Calculated properties

Calculations on a rhombohedral HfO2 (111) slab model (space group R3, No. 146, 5 cation layers, no substrate) (planes indexed in a 5.1 Å × 5.1 Å × 5.1 Å cell, F⁻ adsorbates (positive face) and O-site F (negative face), each at a coverage of 1 per 44 Å² cell) with r2SCAN on r2SCAN+rVV10 geometries (remark: not checked against measurements; it may have no barrier to the lower form; only metastable) yield a surface energy (mean of both faces, relative to the crystal and free HF and H2O at 0 K) of 0.57 J/m2, an energy relative to the bulk monoclinic (P21/c) phase and free HF and H2O at 0 K of 360.7 meV per cation and a vacuum level at the polarization's positive face minus that at its negative face of 0.55 eV.